Computed values

Task: estimate the DFT (r2SCAN) result for Se-site Cl (ClSe) in trigonal Cd₈SeTe₇ [No. 156] (on 1 of 4 sublattice sites).
Answer: lattice constant a 4.617 Å, lattice constant c 30.07 Å, mean distance from the doped site to its 4 nearest neighbours 2.880 Å and change in volume per atom 0.727 %

Task: estimate the DFT (r2SCAN) result for the (112̄0) facet of rhombohedral Pb₃Mg₂S₃Se₂ [No. 166] (6.0 Å thick layer).
Answer: ionization energy 4.7 eV

Q: What does r2SCAN+SOC give for orthorhombic Ga₂Ta₄N [No. 55]?
A: The density of states within about 0.4 eV of the Fermi level is 0.354 states/eV per atom.

Q: What does DFT (r2SCAN) give for monoclinic Ag₃CaSrBaO₆ [No. 8]?
A: The formation energy is -1.6 eV/atom.

Q: What does hybrid DFT (HSE06) give for CaMg2P2O8 [P-3]?
A: The lattice constant a is 5.157 Å, the lattice constant c is 7.606 Å, the density is 2.641 g/cm³, the mean distance to the nearest neighbour is 1.653 Å and the shortest distance between two atoms is 1.505 Å.

Task: estimate the GAM result for Mg-site Zn (ZnMg) (site 2 of 3) in orthorhombic Sn₃GaMg₄Ba₂ [No. 21] (on 1 of 12 sublattice sites).
Answer: density of states within about 0.4 eV of the Fermi level 0.372 states/eV per atom

Task: estimate the DFT (PBEsol) result for orthorhombic ZrHfGe₂ [No. 26].
Answer: volume 18 Å³/atom

Q: What does DFT (r2SCAN) give for the (101̄0) facet of hexagonal Ti₃Zr₃SiAs₂ [No. 189] (6.0 Å thick layer)?
A: The surface energy is 2.0 J/m2.

Q: What does DFT (PBEsol) give for neutral antisite Ta on the Ir sublattice (TaIr) in tetragonal Ir₂TaMg [No. 123] (supercell size: 32 atoms)?
A: The density of states within about 0.4 eV of the Fermi level is 0.598 states/eV per atom.

Task: estimate the hybrid DFT (HSE06) result for the (110) facet of tetragonal ZnRhHf₂ [No. 123] (9.3 Å thick layer).
Answer: density of states within about 0.2 eV of the Fermi level 0.518 states/eV per atom

Q: What does DFT (r2SCAN) give for rhombohedral Cd₃MgSeTe₃ [No. 160]?
A: The computed widest gap near the Fermi level is 1.310 eV and the computed gap between filled and empty levels is 1.310 eV.

Task: estimate the PET-MAD-S 1.6 (machine-learned potential) result for tetragonal BaLi₂SiTe₄ [No. 121].
Answer: formation energy -1.1 eV/atom

Task: estimate the hybrid DFT (HSE06) result for As-site Sn (SnAs) in a sheet of Co₂AsTe₂ (on 1 of 7 sublattice sites).
Answer: density of states within about 0.4 eV of the Fermi level 0.189 states/eV per atom

Task: estimate the optB88-vdW result for trigonal Al₉Cu₂Ni₂Pt₂ [No. 164].
Answer: density of states within about 0.4 eV of the Fermi level 0.213 states/eV per atom

Task: estimate the r2SCAN+rVV10 result for neutral antisite Ir on the Ti sublattice (IrTi) in tetragonal Al₂CuNiIr₂Ti₂ [No. 115] (32-atom host supercell, chemical potentials taken from the elemental phases).
Answer: formation energy 1.9 eV

Q: What does DFT (r2SCAN) give for Ga substituting for Ni in wolframite-type NiMoO4 [P2/c] (1 in 4) (remark: not the ground state)?
A: The net spin moment of the cell is 5 μB and the largest spin moment on one atom is 1.597 μB.

Task: estimate the vdW-DF-cx result for Se-site S (SSe) (site 1 of 4) in triclinic Sn₃HfSe₈ [No. 2] (on 1 of 16 sublattice sites) (remark: doubtful: it includes the strain energy of another functional's geometry).
Answer: substitution energy -0.5 eV

Q: What does hybrid DFT (HSE06) give for a neutral missing Pt atom (VPt) in trigonal InPdPtY [No. 164] (32-atom host supercell, chemical potentials taken from the elemental phases) (remark: doubtful: it includes the strain energy of another functional's geometry)?
A: The formation energy is 2.0 eV.

Task: estimate the r2SCAN+D3(BJ) result for a neutral Cu interstitial (Cuᵢ) in triclinic Sn₂CuAu [No. 1] (24-atom host supercell, chemical potentials taken from the elemental phases) (remark: doubtful: it includes the strain energy of another functional's geometry).
Answer: formation energy 0.2 eV

Q: What does hybrid DFT (HSE06) give for a thin (110)-oriented layer of TiNaCs₂Cl₆ (t ≈ 11 Å, outermost Cl atoms replaced with F)?
A: The computed band gap is 1.6 eV.

Q: What does r2SCAN+rVV10 give for the (110) facet of cubic GaNiRuMg [No. 216] (4.2 Å thick layer)?
A: The surface energy is 1.7 J/m2.

Q: What does GAM give for Zn-site Al (AlZn) in hexagonal Zn₂Pt₃Mg₃ [No. 193] (on 1 of 8 sublattice sites)?
A: The density of states within about 0.4 eV of the Fermi level is 0.387 states/eV per atom.

Task: estimate the rMS-RPBEl result for Ni-site Au (AuNi) in orthorhombic NiPt₃La₄ [No. 25] (on 1 of 4 sublattice sites) (remark: doubtful: it includes the strain energy of another functional's geometry).
Answer: substitution energy -1.1 eV

Task: estimate the DFT (r2SCAN) result for Al-site Si (SiAl) (site 4 of 6) in trigonal Al₆P₃AsSb₂ [No. 156] (on 1 of 18 sublattice sites) (remark: doubtful).
Answer: substitution energy 1.6 eV

Task: estimate the r2SCAN+SOC result for Ge-site Pb (PbGe) in tetragonal Ti₂Ge [No. 139] (on 1 of 10 sublattice sites).
Answer: density of states within about 0.4 eV of the Fermi level 0.940 states/eV per atom

Q: What does PET-OMAD-S (machine-learned potential) give for a neutral missing Y atom (VY) in trigonal AuYSi [No. 157] (27-atom host supercell, chemical potentials taken from the elemental phases)?
A: The formation energy is 3.6 eV.

Q: What does vdW-DF-C09 give for the (110) facet of tetragonal Co₃Ti₂Y [No. 123] (4.2 Å thick layer)?
A: The computed band gap is 0.0 eV.

Q: What does hybrid DFT (HSE06) give for tetragonal CdZn₃Cs₄As₄ [No. 121]?
A: The volume is 30 Å³/atom.

Q: What does DFT (PBEsol) give for Se-site Sb (SbSe) in trigonal Fr₃TeSe [No. 143] (on 1 of 6 sublattice sites)?
A: The net spin moment of the cell is 1 μB and the largest spin moment on one atom is 0.253 μB.

Q: What does DFT (r2SCAN) give for Hf substituting for Zr (7-fold site) in Zr3CoSi3 [C2/m] (1 in 18)?
A: The lattice constant a is 9.944 Å, the lattice constant b is 3.840 Å, the lattice constant c is 12.81 Å, the mean distance from the doped site to its 7 nearest neighbours is 2.813 Å and the change in volume per atom is -0.209 %.

Task: estimate the hybrid DFT (HSE06) result for tetragonal Mo₄W₂Ta [No. 107] (remark: doubtful: it includes the strain energy of another functional's geometry).
Answer: formation energy -0.1 eV/atom

Q: What does PBEsol0 give for neutral antisite Sn on the Pb sublattice (SnPb) (site 2 of 5) in monoclinic SnPb₅S₃Se₃ [No. 6] (supercell size: 24 atoms)?
A: The computed widest gap near the Fermi level is 0.950 eV and the computed gap between filled and empty levels is 0.950 eV.